DFT results

Within r²SCAN, monoclinic RhNiSi3Ge [P2/m, no. 10] is found to have a V/N of 14 Å^3/atom.

Within PBEsol+SOC, rhombohedral KPrS2 [R-3m, no. 166] is found to have a calculated band gap of 0.0 eV.